DFT results

Task: estimate the r²SCAN+U result for NiEu₂BaO₅ (space group Immm).
Answer: maximum spin moment within an atomic sphere 6.04 μB

Task: estimate the r2SCAN result for Ba2Ag2ZnO2Se2 (space group I4/mmm).
Answer: mean Bader atomic volume of silver 19.5 Å³, mean Bader atomic volume of barium 23.6 Å³, mean Bader atomic volume of zinc 11.5 Å³, mean Bader atomic volume of oxygen 13.9 Å³ and mean Bader atomic volume of selenium 27.8 Å³

Q: What does HSE06 give for NiGaCrO4 (space group Imma)?
A: The calculated direct band gap is 3.98 eV.

Q: What does HSE06 give for Ga₂MgTe₄ (space group P4̄2m)?
A: The calculated direct band gap is 1.48 eV, the calculated band gap with SOC is 1.21 eV and the calculated minimum direct band gap with spin-orbit coupling is 1.21 eV.